- monoclinic hafnium oxide, H interstitial defect neighboring a Hf vacancy, spin-polarized, total moment 0 μB at charge state +1 and 1 μB at charge state 0, not the lowest-energy structure but a metastable one at charge state 0: HSE06 (remark: a lower electronic state was found; one vibration describes it poorly; such values missed their lab check) Huang–Rhys factor S for relaxation in charge state +1 from the geometry of charge state 0 36, accepting-mode phonon energy ħΩ for charge state +1, along the +1/0 configuration coordinate 61 meV, Huang–Rhys factor S for relaxation in charge state 0 from the geometry of charge state +1 140, accepting-mode phonon energy ħΩ for charge state 0, along the +1/0 configuration coordinate 28 meV
- gas-phase silylation Ni(EtCp)2 + SiH4 → Ni(EtCp)(SiH3) + EtCpH, EtCpH: 1-ethylcyclopentadiene: PBE0-D3(BJ)//ωB97X-D3(BJ) (remark: not checked against measurements) H(TS) − H(separated reactants) at 298 K on the triplet (S = 1) surface 136.0 kJ/mol
- wurtzite GaN [P63mc], B on Ga's site next to interstitial F, charge -1, C3v symmetry, local vibrational mode: the 2nd highest of 7: HSE06 at r2SCAN's lattice vibrational frequency in the harmonic approximation 832 cm⁻¹
- Ga$_3$AlP$_4$ [P$\bar{4}$3m], Sr substituting for Ga, chemically ordered alloy: DD-RSH-CAM (remark: this method missed its lab check) (0/-) defect level above the top of the valence band 0.70 eV, (0/-) defect level below the bottom of the conduction band 1.67 eV
- rutile tin dioxide, Ni interstitial defect, charge state +2, 2 unpaired electrons, free-carrier scattering neglected, defect concentration 1 × 10²⁰ cm⁻³, directionally averaged: HSE06 (partly with r2SCAN force constants) + T-matrix and Boltzmann transport (remark: the same calculation in r2SCAN missed its lab check on dopants that give free carriers; the defect's scattering is probably a little low; leaves out scattering by the defect's spin or reorientation) LTC at room temperature with the defect modelled as massless and altering only the interatomic force constants 34.3 W m⁻¹ K⁻¹
- tetragonal germanium dioxide, Ag substituting for Ge, charge +1, atom: Ge with 6 O at 1.86 to 1.90 Å, 3.5 Å from the defect: HSE06 ΔSCF on r2SCAN geometries (remark: such values missed their lab check) ΔBE(Ge 2p) vs. defect-free bulk 0.25 eV
- amorphous InGaZnO_x (In/Ga/Zn molar ratio 1/1/4), Ga atom (bonded to 4 O at 1.79 to 1.94 Å), quenched, defect-free, sample ID 6: r2SCAN with semicore states (remark: such values missed their lab check; a learned potential made the glass) NQCC C_Q for Ga-71 -31.7 MHz
- Mo(110)/m-HfO$_2$(010)/Mo(110) MIM structure with 5.6 added oxygen atoms per nm², Mo atom (bonded to 1 Si at 2.47 Å and 12 Mo at 2.62 to 3.15 Å; bonded to the added Si; 2.3 Å into the electrode from the electrode's outer plane) at Si on Mo's site (0.4 Å into the electrode from the electrode's outer plane) in a stack: PBEsol ΔSCF on r2SCAN geometries (remark: atoms' shifts narrowly missed their lab check; one small model of the interface; includes a wider rearrangement of the stack) Fermi-level-referenced Mo 3d5/2 binding energy (calibrated with one measured line) 227.99 eV, Mo 3d BE shift vs. the mean BE inside the defect-free electrode -0.20 eV, Mo 3d ΔBE (initial-state part, ref. mean BE inside the electrode without the defect) -0.19 eV, contribution of final-state effects to the molybdenum 3d XPS shift from the mean peak position inside the electrode of the defect-free system -0.01 eV